Calculations on LaBiAl2O6 [I4mm] with OFR2 yield an average volume per atom of 10.9 A^3/atom. Calculations on Ca₂LuWO₆ [C2/m] with AM05 yield an average volume per atom of 12.8 A^3/atom. With PBEsol, we obtain for Hf2N2S [P-3m1] (at 6 GPa) an average volume per atom of 13.5 A^3/atom. With r2SCAN, we obtain for Ba2BiNbO6 [C2/m] (+1.6% uniaxial strain along [001]) an average volume per atom of 15.9 A^3/atom.